Computed values

Crystal & Symmetry & Case & Method & Mean transverse strain [%] \\
\hline
hexagonal MoWS₂Te₂ & P6̄m2, hexagonal & uniaxial [0001] strain of +1% & PBE+D3(BJ) & -0.049 \\